We ran LAK on r²SCAN geometries on 4H-SiC (P63mc) doped with antimony to 3.0×10²¹ cm⁻³ (6.25% of the carbon sites) (periodic array of neutral dopants, site beside 4 Si (hexagonal), at the undoped r2SCAN lattice, site symmetry 3m, no spin-orbit coupling) (remark: not checked against measurements; another form is close in energy, and other methods may prefer it; the valence band edge is ill-defined) and found that its computed mean energy of the second-lowest majority-spin Sb p level in the gap (above the valence band edge) is 1.15 eV, its computed bottom of the second-lowest majority-spin Sb p level in the gap (above the valence band edge) is 0.640 eV, its computed top of the second-lowest majority-spin Sb p level in the gap (above the valence band edge) is 1.87 eV, its filling of the second-lowest majority-spin Sb p level in the gap is 100 % and its share on Sb of the second-lowest majority-spin Sb p level in the gap is 43 %.